[DFT-r2SCAN] ordered Ge₀.₅Si₄.₅C (space group Cm), -1.5% (010) biaxial strain: lattice constant a = 18.41 Å, lattice parameter b = 3.620 Å, c-axis length = 6.192 Å, ρ = 2.981 g/cm^3, avg. NN distance rNN = 2.063 Å, min. C–1NN distance = 1.894 Å
[DFT-PBE] Co4MgGe (space group P-6m2), at 5 GPa: lattice constant a = 4.093 Å, c-axis length = 4.856 Å, ρ = 7.840 g/cm^3, avg. NN distance rNN = 2.378 Å, min. Ge–1NN distance = 2.363 Å, first-shell Ge bond distance (max.) = 2.652 Å
[DFT-PBE] Ag3Cu3Sn2 (space group Amm2): lattice constant a = 4.502 Å, lattice parameter b = 11.80 Å, c-axis length = 10.36 Å, ρ = 9.073 g/cm^3, avg. NN distance rNN = 2.746 Å, min. Sn–1NN distance = 2.759 Å
[DFT-PBE] Al₄Fe₄Ga₄Ho (space group I4/mmm): lattice constant a = 8.727 Å, c-axis length = 4.985 Å